Simulation summary

PdAu4SnAs2 in Immm by PBEsol -> near-Fermi-level density of states (DOS, window half-width ≈ 0.4 eV) 0.430 states/eV per atom
SeSiY₂ in P4/mmm, neutral yttrium vacancy (next to 2 Se and 4 Si), 32-atom supercell by TM -> near-Fermi-level density of states (DOS, window half-width ≈ 0.4 eV) 0.355 states/eV per atom
Ag₃Al₃Co in R3m by r2SCAN -> near-Fermi-level density of states (DOS, window half-width ≈ 0.4 eV) 0.354 states/eV per atom, spin polarization ratio near the Fermi energy -14.78 %, largest on-site spin moment 1.759 Bohr magnetons
Ti7Bi in I4/mmm, neutral Ti vacancy (next to 4 Bi and 8 Ti), 32-atom cell by r²SCAN+SOC -> near-Fermi-level density of states (DOS, window half-width ≈ 0.4 eV) 1.217 states/eV per atom
NbCoSi in Pnma by AM05 -> near-Fermi-level density of states (DOS, window half-width ≈ 0.4 eV) 0.543 states/eV per atom
C₂N₃Ta₄W in Cm, neutral nitrogen antisite on the carbon site (site 2 of 2), 30-atom supercell by HSEsol -> near-Fermi-level density of states (DOS, window half-width ≈ 0.4 eV) 0.237 states/eV per atom
YPd4Ga8 in C2/m, neutral Ga vacancy (14-fold site), 26-atom cell by HSE06 -> near-Fermi-level density of states (DOS, window half-width ≈ 0.4 eV) 0.302 states/eV per atom
Cu₂GeS₃ in Imm2, molybdenum on the copper site, substitution level 1/10 by PBEsol -> near-Fermi-level density of states (DOS, window half-width ≈ 0.4 eV) 0.215 states/eV per atom
BaPd3Ge in Imma, Ag substituting for Pd (site 2 of 2), 1 in 18 by GAM -> near-Fermi-level density of states (DOS, window half-width ≈ 0.4 eV) 0.440 states/eV per atom
Ag₆Cu in I4/mmm, neutral copper antisite on the silver site (site 2 of 3), 35-atom supercell by r2SCAN -> near-Fermi-level density of states (DOS, window half-width ≈ 0.4 eV) 0.265 states/eV per atom
Co₂Mo₂Ru₃ in P3m1, nickel on the cobalt site (site 4 of 4), 25% Ni-doped by PBEsol -> near-Fermi-level density of states (DOS, window half-width ≈ 0.4 eV) 1.078 states/eV per atom, spin polarization ratio near the Fermi energy -9.70 %, total magnetization of the cell 3.537 Bohr magnetons, largest on-site spin moment 1.625 Bohr magnetons
Co₃Mo₃Nb in P-6m2 by SOGGA -> near-Fermi-level density of states (DOS, window half-width ≈ 0.4 eV) 1.063 states/eV per atom, excess enthalpy over a mechanical mixture of P6/mmm Mo₄Co₃ and P6/mmm Nb₄Co₃ -29.02 meV/atom